Calculated properties

When Cu<sub>2</sub>CaSiSe<sub>4</sub> in I-42m is calculated with optB88-vdW, the electron effective mass is 0.15 m0. When KTlSeS in Ima2 is calculated with r²SCAN+D3(BJ), the formation energy from the elements is -0.9 eV per atom. When CdHg<sub>5</sub>S<sub>4</sub>Te<sub>2</sub> in P3m1 (+2% uniaxial strain parallel to [11-20]) is calculated with r²SCAN, the a-axis lattice constant is 4.325 Å, the lattice constant c is 21.19 Å, the mass density is 7.142 g/cm3, the mean nearest-neighbour (NN) spacing is 2.626 Å, the minimum first-shell distance around Hg is 2.550 Å and the longest center-to-vertex distance in the Hg coordination polyhedron is 2.855 Å. We ran r²SCAN+D3(BJ) on ReMo<sub>2</sub>S<sub>3</sub>Se<sub>2</sub>Te in Cm and found that its average DOS within approximately ±0.4 eV of the Fermi level is 0.527 states/eV per atom and its maximum zone-centre vibrational frequency of the computational cell is 403.3 cm^-1. We ran r²SCAN on CaZr2TeO8 in Cmmm (+3% biaxial strain in the (001) plane) and found that its E<sub>strain</sub> is 22.03 meV/atom and its mean in-plane stress (negative in compression) is 8.818 GPa. We ran SevenNet-l3i5 (machine-learned potential) on MnFeCo<sub>2</sub>Ni<sub>6</sub> in Pm and found that its bulk modulus K is 186 GPa. When GaNbO4 in I-4 is calculated with GW (G0W0 from HSE06), the computed smallest valence-to-conduction band gap at the same k-point is 7.570 eV. We ran rev-vdW-DF2 on B<sub>3</sub>N<sub>2</sub>As in R32 and found that its formation energy from the elements is -0.5 eV per atom.